## Ga2Al2SbPAs2 in Aem2, No. 39, -4.5% biaxial (010) strain at constant perpendicular cell length
DFT-r2SCAN results
average nearest-neighbour interatomic distance: 2.367 Å
d_min(Ga–first shell): 2.362 Å
first-shell Ga bond distance (max.): 2.526 Å

## PbSnO2, 2D slab, uniaxial strain of +1.5% parallel to the shortest primitive vector, no Poisson relaxation
DFT-PBEsol results
average nearest-neighbour interatomic distance: 2.258 Å
z_max − z_min of the atomic positions: 2.362 Å
d_min(O–first shell): 2.242 Å
first-shell O bond distance (max.): 2.304 Å